{"compound": "Al(C2H5)Cl adsorbed on the Al/Co termination of CoAl(110)", "method": "rev-vdW-DF2", "minimum adsorbate–surface Al–Co distance [angstrom]": 2.26, "minimum Al(ads)-Al(surf) bond distance [angstrom]": 3.01, "minimum adsorbate–surface Cl–Co distance [angstrom]": 2.41, "r(Al–C) within the adsorbate [angstrom]": 1.97, "d_max(C-H) within the adsorbate [angstrom]": 1.11, "internal C-C bond length of the adsorbate [angstrom]": 1.53}
{"compound": "the gas-phase dissociative ionization e⁻ + CoCl2(NH3) → CoCl2 + NH3⁺ + 2 e⁻", "method": "r2SCAN-D4//ωB97X-D3(BJ)", "remark": "not checked against measurements", "thermochemical onset at 0 K [eV]": 11.03}
{"compound": "In-Ga-Zn oxide (amorphous, 3:1:2 metal atomic ratio)", "system": "In atom (with a share of the trapped electrons; neighbours O at 2.11, 2.18 and 2.29 Å; nearest metal Zn at 2.67 Å; 4.36 Å from the defect) at interstitial H (charge -1; as a hydroxyl; nearest metals Ga at 2.3 Å, In at 2.7 Å, In at 2.7 Å, Zn at 3.1 Å and In at 3.2 Å)", "method": "HSE06 ΔSCF on r2SCAN geometries", "remark": "not checked against measurements; a learned potential made the glass; metals trap two of the electrons, and in HSE06 such forms are almost never as stable as charge +1; includes a lasting rearrangement of the glass; without the cell's charged background, about 0.2 eV higher per unit of positive charge", "indium 3d core-level binding energy minus its mean value in the film without defects [eV]": -0.36}
{"compound": "a shorted capacitor of polar (Pca21) Hf0.5Zr0.5O2 (001) between Mo(110) electrodes", "system": "8 cation planes thick, ordered alloy, bcc Mo strained to fit the film, abrupt single-domain model, polarization counted from cubic fluorite, with 1/2 F added for each outermost cation at its top interface, polarized away from the top interface, at the interface that the polarization points toward", "method": "r2SCAN+rVV10", "remark": "not checked against measurements", "interface distance d from the film's terminal cations to the electrode's first atomic layer [angstrom]": 2.56, "rumpling of the electrode's first atomic plane [angstrom]": 0.36, "σ_Bader (electrode half next to the interface) [e/nm²]": 0.27, "average Bader charge per O atom in the film's outermost O layer [e]": -1.26, "maximum height of the film's O atoms above its outermost cation plane [angstrom]": 1.11}
{"compound": "N dangling bond (backed by three Si) near the interface of Si3N4 on Si(111)", "system": "5.2 Å into the amorphous Si3N4 from interface 1, total charge 0, reaction: N• + H2 → N-H + H", "method": "r2SCAN+rVV10", "remark": "one path at one site in one model; not checked against measurements", "activation energy of the reverse reaction [eV]": 0.20}
{"compound": "asymmetric Σ3 [1-10] tilt grain boundary with (77-5)/(-1 -1 11) boundary planes in fcc Ir", "method": "r2SCAN + Landauer transport", "remark": "this method missed its lab check; may not be converged", "specific resistance [fΩ m²]": 0.487, "mean electron reflectance with the (77-5) grain as the incident side [%]": 47.4, "mean electron reflectance with the (-1 -1 11) grain as the incident side [%]": 50.4, "specific Landauer conductance (per unit area) [×10¹⁵ S/m²]": 1.004}
{"compound": "monoclinic HfO2", "space_group": "P21/c", "system": "N on O's site, on the O site with 3 Hf neighbours at a mean 2.08 Å, net spin 1 μB at charge +2 and 0 μB at charge +1, in a metastable form at charge +2", "method": "DD-r2SCAN", "remark": "one charge is never the lowest (negative U); the host also self-traps holes; such values missed their lab check", "vertical photoluminescence energy for hole capture at charge +1 [eV]": 0.67, "vertical excitation energy from the VBM to the defect level, initial charge state +2 [eV]": 3.48}
{"compound": "a-InGaZnO4 at a low density of 4.75 g/cm³", "system": "Ga atom (bonded to 4 O; 3.61 Å from the defect) at an O vacancy (charge 0; the missing O was bonded to 1 In and 2 Zn; nearest metals In at 2.0 Å, Zn at 2.2 Å, Zn at 2.6 Å, Ga at 3.1 Å and Ga at 3.3 Å)", "method": "r2SCAN", "remark": "such values missed their lab check; a learned potential made the glass; includes a lasting rearrangement of the glass", "⁷¹Ga QCC (C_Q) [MHz]": 19.2, "quadrupole asymmetry parameter η": 0.68}
{"compound": "hexagonal carborundum", "space_group": "P6_3mc", "system": "primary Si recoil, 4H polytype, on one of the polytype's inequivalent sites, bonded to 4 C, 192-atom cell at 0 K, kicked along [0.71 0.07 -0.78 1], 22° from pointing at a bonded neighbour, on a line that passes 0.7 Å from the C atom 1.8 Å ahead, one trajectory after a recoil of 67.5 eV", "method": "HSE06 on r2SCAN geometries", "remark": "not checked against measurements; run without spin, though a magnetic state lies lower", "stored energy E_stored of the displacement damage after structural relaxation [eV]": 24.98}
{"compound": "Σ11 (113)[1-10] symmetric tilt grain boundary in CsCl-type RhAl", "method": "LAK + Landauer transport", "remark": "the same calculation in r2SCAN missed its lab check on pure metals' clean boundaries", "specific resistance [fΩ m²]": 2.36, "mean electron reflection probability [%]": 50.0, "specific Landauer conductance (per unit area) [×10¹⁵ S/m²]": 0.2122}
{"compound": "H2 on defective single-layer MoS2 (unsupported), with 1 in 16 S sites of the top S layer vacant", "system": "coverage 0.72 per nm², intact", "method": "RPBE-D3//r2SCAN+rVV10", "remark": "not checked against measurements; at best metastable, as a reacted form is lower in r2SCAN+rVV10", "E_slab+ads − E_slab − E_ads,free [eV]": -0.06}
{"compound": "gas-phase reaction Fe(C2H4)(CO)4 → Fe(CO)4 + C2H4", "method": "ωB97M-V//PBE0-D3(BJ)", "remark": "this method missed its lab check; unsure, as CCSD(T) disagrees; a ground state's spin is unsure", "enthalpy of bond dissociation at 298 K [kJ/mol]": 112.8, "reaction free energy at 298 K and 1 bar [kJ/mol]": 56, "reaction free energy at 500 K and 1 bar [kJ/mol]": 17, "reaction free energy at 700 K and 1 bar [kJ/mol]": -21}
{"compound": "α-cristobalite SiO2(101) slab terminated with F at an areal density of 4.9 nm⁻²", "system": "etch step (*O)3SiF + H(g) → (*O)2SiHF + *O• (H• breaking the Si-O back bond, from the Si side), 1.63 nm² cell", "method": "transition-state theory on HSE06-D3(BJ)//r2SCAN+rVV10", "remark": "this method missed its lab check on barriers; a lower path may exist; semilocal DFT tends to lower or remove radicals' barriers; the saddle may be that of another motion", "log10 of the rate of passage through the TS in s⁻¹ per free site from the gas-phase reactant at 1 Torr and 25 °C": -29.2, "log10 of the rate of passage through the TS in s⁻¹ per free site from the gas-phase reactant at 1 Torr and 250 °C": -14.5, "log10 of the rate of passage through the TS in s⁻¹ per free site from the gas-phase reactant at 1 Torr and 600 °C": -6.8}
{"compound": "SrTiO3 crystallized in a perovskite lattice", "system": "(111) film at -1% biaxial strain, space group C2/c, pseudocubic axes a ≤ b ≤ c", "method": "PBEsol on r2SCAN+rVV10 geometries", "remark": "not checked against measurements; its symmetry isn't settled", "average oxygen Born charge along a [e]": -3.27, "average Born dynamical charge of O along b [e]": -3.27, "Born effective charge along c averaged over all O ions [e]": -3.28}
{"compound": "wurtzite aluminium nitride", "space_group": "P6_3mc", "system": "complex of a C dopant on a N site and the H interstitial, charge +1, spin 1/2, about Cs symmetry, nucleus: N with 4 Al at 1.84 to 1.92 Å, 3.18 Å from the atom with the most spin", "method": "DD-PBE0 on HSE06 geometries", "a_iso(¹⁴N) [MHz]": 2.86, "dipolar hyperfine coupling T of ¹⁴N (A∥ = A_iso + 2T) [MHz]": 2.73, "e²Qq/h (¹⁴N) [MHz]": 0.33, "site spin magnetisation (Voronoi-cell integration) [electrons]": 0.048}
{"compound": "2×1-reconstructed Si(100) slab with both atoms of every dimer singly F-terminated", "system": "surface Si atom (bonded to 3 Si, and to Cl of the adsorbate; 1.5 Å below the adsorbate-free surface's top heavy atom) beside reacted BCl3 (split into BCl2F (with F from the slab, with no bond to the surface) and Cl (on Si)), coverage 0.85 per nm²", "method": "PBEsol ΔSCF on r2SCAN+rVV10 geometries", "remark": "its lab check passed, but had no case like this; other products may be lower", "EB(Si 2p3/2) (adsorbate-free surface E_vac = 0, calibrated to one experimental line) [eV]": 106.41, "Si 2p3/2 BE shift from the substrate signal [eV]": 0.78}